* HfCuNi (I4mm): AM05 computed band gap 0.00 eV
* 2H-MoTe2 (P63/mmc): PBEsol+DMFT computed band gap 0.70 eV; vs measured: band gap 1.0 eV (single crystal, resistivity versus temperature)
* TaB3 (C2/m), on the lattice of VB3: PBEsol computed band gap 0.00 eV
* Ca6Mg2C (Fm-3m): r2SCAN+D4 computed band gap 0.00 eV
* BaLaZn2Si2 (P-3m1), (0001) in-plane biaxial strain of +1%: sX-LDA computed band gap 0.00 eV
* ordered Cs0.5Rb0.25K0.25F (P2/m): PBEsol+D3(BJ) computed band gap 5.67 eV
* LiAg3TiSeS3 (R3m): HSE06 computed band gap 2.34 eV
* MgLaPd2Ge2 (P-3m1): BLYP computed band gap 0.00 eV
* Rb2VF4 (I4/mmm): HSE06 computed band gap 3.22 eV
* Nb3Ta2Mo4 (P-3m1): HSE06 computed band gap 0.00 eV
* CsNaHgSe2 (I-4m2): MS1 computed band gap 0.91 eV
* Hf3TiCN3 (I4mm): MS1 computed band gap 0.00 eV
* RbK4AuSb2 (R-3m): HISS computed band gap 1.71 eV
* bromellite (BeO), +2.4% [1-100] uniaxial strain: TASK computed band gap 9.70 eV; vs measured: unstrained BeO (P63mc): band gap 10.6 eV
* SeS (P1): HSE06+D3 computed band gap 2.65 eV
* ordered GaP0.25Sb0.75 (Cm), (001) in-plane biaxial strain of -1.6%: LDA computed band gap 0.00 eV